Task: estimate the r²SCAN result for AlBN₂ [Pmc2₁].
Answer: volume 8 Å³ per atom

Task: estimate the rMS-RPBEl result for MgAgPtZn [F4̄3m].
Answer: volume 16 Å³ per atom

Task: estimate the PET-OMAD-S (machine-learned potential) result for MgCuAl [Imma] (at 5 GPa).
Answer: volume 15 Å³ per atom

Task: estimate the r²SCAN result for Y3O [R-3c].
Answer: volume 23 Å³ per atom

Q: What does OFR2 give for Ca₂IrSi [Amm2]?
A: The volume is 24 Å³ per atom.

Q: What does r2SCAN+SOC give for Zr₂GaC MAX phase?
A: The volume is 17 Å³ per atom.

Task: estimate the PET-OMAD-S (machine-learned potential) result for SrCaBiI [R3m].
Answer: volume 37 Å³ per atom

Task: estimate the GFN1-xTB (tight binding) result for CSi₅ [I4̄m2].
Answer: volume 18 Å³ per atom

Q: What does GGA-PBEsol give for GaSbTe₃ [P2₁/m]?
A: The volume is 30 Å³ per atom.

Task: estimate the optPBE-vdW result for Cr3WSb8 [P422].
Answer: volume 21 Å³ per atom

Task: estimate the HISS result for Au₃VTe₄ [P4̄3m].
Answer: volume 31 Å³ per atom

Task: estimate the SevenNet-l3i5 (machine-learned potential) result for SrScZn2Ga2 [P-3m1].
Answer: volume 21 Å³ per atom